DFT results

[r2SCAN] GdYB8 in Cmmm: plasma frequency = 3.00 eV, rms band velocity at the Fermi level = 5.96 ×10⁵ m/s, electrical resistivity times electron MFP = 34.6 ×10⁻¹⁶ Ω m², minimum plasma frequency = 2.52 eV, maximum plasma frequency = 3.79 eV, resistivity–mean free path product along the best axis = 22.2 ×10⁻¹⁶ Ω m²
[HSE06] InTi5S8 in C2/m: maximum absolute local magnetic moment on Ti (atomic-sphere integration) = 0.68 μB
[r2SCAN+U+rVV10] NiBr3 in R-3: plasma frequency = 1.51 eV, rms band velocity at the Fermi level = 1.53 ×10⁵ m/s, electrical resistivity times electron MFP = 36.2 ×10⁻¹⁶ Ω m², minimum plasma frequency = 0.67 eV, maximum plasma frequency = 1.79 eV, resistivity–mean free path product along the best axis = 26.7 ×10⁻¹⁶ Ω m²
[r2SCAN with spin–orbit coupling] FrAgO in I4/mmm: VB spin splitting = 0.00 meV, linear-in-k valence-band spin-splitting parameter = 0.00 eV Å, spin splitting ΔCB = 0.00 meV, conduction band spin splitting parameter αc = 0.00 eV Å